According to r2SCAN + T-matrix and Boltzmann transport, a Nb_C center in β-silicon carbide (q = +1, Nb relaxed off-site, no electron–phonon scattering) (remark: this method missed its lab check on dopants that give free carriers; the defect's scattering is probably a little low; may not be converged in the phonon mesh) has a 300 K lattice thermal conductivity at a defect density of 1E17 cm-3 of 500 W m-1 K-1, a κ_L at room temperature with 1 × 10¹⁸ defects/cm³ of 464 W m-1 K-1, a lattice thermal conductivity at room temperature for a defect concentration of 1 × 10¹⁹ cm⁻³ of 341 W m-1 K-1 and a lattice thermal conductivity at room temperature for a defect concentration of 1 × 10²⁰ cm⁻³ of 164 W m-1 K-1.